With r2SCAN, we obtain for Ti<sub>5</sub>PtSb<sub>3</sub> (space group P6<sub>3</sub>/mcm) an optical absorption per unit volume of a small spherical particle in water between 400 and 700 nm of 15 μm²/μm³ and an optical absorption per unit volume of a small spherical particle in water between 700 and 1350 nm of 4.7 μm²/μm³.
Calculations on PdPtCu<sub>2</sub> (space group R3m) with r2SCAN yield an optical absorption per unit volume of a small spherical particle in water between 400 and 700 nm of 18 μm²/μm³ and an optical absorption per unit volume of a small spherical particle in water between 700 and 1350 nm of 4.0 μm²/μm³.
Calculations on Zr<sub>3</sub>C (space group R-3m) with r2SCAN yield an optical absorption per unit volume of a small spherical particle in water between 400 and 700 nm of 15 μm²/μm³ and an optical absorption per unit volume of a small spherical particle in water between 700 and 1350 nm of 7.8 μm²/μm³.
With r2SCAN, we obtain for Hf<sub>2</sub>TiN (space group Immm) an optical absorption per unit volume of a small spherical particle in water between 400 and 700 nm of 16 μm²/μm³ and an optical absorption per unit volume of a small spherical particle in water between 700 and 1350 nm of 5.3 μm²/μm³.
With r2SCAN, we obtain for La<sub>3</sub>Ni<sub>2</sub>Rh<sub>7</sub> (space group R-3m) an optical absorption per unit volume of a small spherical particle in water between 400 and 700 nm of 13 μm²/μm³ and an optical absorption per unit volume of a small spherical particle in water between 700 and 1350 nm of 3.2 μm²/μm³.
Calculations on Y<sub>3</sub>Ir<sub>2</sub>Zn (space group P4/mmm) with r2SCAN yield an optical absorption per unit volume of a small spherical particle in water between 400 and 700 nm of 23 μm²/μm³ and an optical absorption per unit volume of a small spherical particle in water between 700 and 1350 nm of 4.8 μm²/μm³.
Calculations on SrLa2Pd2 (space group P4/mbm) with r2SCAN yield an optical absorption per unit volume of a small spherical particle in water between 400 and 700 nm of 23 μm²/μm³ and an optical absorption per unit volume of a small spherical particle in water between 700 and 1350 nm of 6.6 μm²/μm³.
With r2SCAN, we obtain for Sc<sub>4</sub>Pt<sub>2</sub>Ga<sub>5</sub> (space group P2/m) an optical absorption per unit volume of a small spherical particle in water between 400 and 700 nm of 18 μm²/μm³ and an optical absorption per unit volume of a small spherical particle in water between 700 and 1350 nm of 4.2 μm²/μm³.
With r2SCAN, we obtain for Zn<sub>5</sub>Ga<sub>2</sub> (space group Ibam) an optical absorption per unit volume of a small spherical particle in water between 400 and 700 nm of 4.9 μm²/μm³ and an optical absorption per unit volume of a small spherical particle in water between 700 and 1350 nm of 1.3 μm²/μm³.
With r2SCAN, we obtain for CoRhPd<sub>2</sub>As<sub>2</sub> (space group P-4m2) an optical absorption per unit volume of a small spherical particle in water between 400 and 700 nm of 14 μm²/μm³ and an optical absorption per unit volume of a small spherical particle in water between 700 and 1350 nm of 4.0 μm²/μm³.
With r2SCAN, we obtain for Ti<sub>3</sub>TaNi<sub>12</sub> (space group P4/mmm) an optical absorption per unit volume of a small spherical particle in water between 400 and 700 nm of 6.9 μm²/μm³ and an optical absorption per unit volume of a small spherical particle in water between 700 and 1350 nm of 1.6 μm²/μm³.
With r2SCAN, we obtain for Ca2Ag5Zn (space group Cmcm) an optical absorption per unit volume of a small spherical particle in water between 400 and 700 nm of 30 μm²/μm³ and an optical absorption per unit volume of a small spherical particle in water between 700 and 1350 nm of 3.0 μm²/μm³.
With r2SCAN, we obtain for Mg8Ag6In (space group R-3) an optical absorption per unit volume of a small spherical particle in water between 400 and 700 nm of 19 μm²/μm³ and an optical absorption per unit volume of a small spherical particle in water between 700 and 1350 nm of 3.7 μm²/μm³.
With r2SCAN, we obtain for Y6Sn2ON (space group Fm-3m) an optical absorption per unit volume of a small spherical particle in water between 400 and 700 nm of 19 μm²/μm³ and an optical absorption per unit volume of a small spherical particle in water between 700 and 1350 nm of 7.1 μm²/μm³.
With r2SCAN, we obtain for TaAl<sub>3</sub> (space group Pmmn) an optical absorption per unit volume of a small spherical particle in water between 400 and 700 nm of 7.2 μm²/μm³ and an optical absorption per unit volume of a small spherical particle in water between 700 and 1350 nm of 2.4 μm²/μm³.
With r2SCAN, we obtain for HoHg<sub>3</sub> (space group P6<sub>3</sub>/mmc) an optical absorption per unit volume of a small spherical particle in water between 400 and 700 nm of 20 μm²/μm³ and an optical absorption per unit volume of a small spherical particle in water between 700 and 1350 nm of 3.1 μm²/μm³.